Calculated properties

Task: estimate the B3LYP-D4/C-PCM with no outer waters result for aqueous [Sb(C6H4O2)(OH)4]⁻ (octahedral, singlet, ligand bound by 2 phenolic O; ligand, in any protonation state: catecholate).
Answer: r(Sb–O_phenolic) 2.057 Å, shortest Sb–O(hydroxo) bond distance 1.999 Å and max. antimony–hydroxide bond length r(Sb–OH) 2.011 Å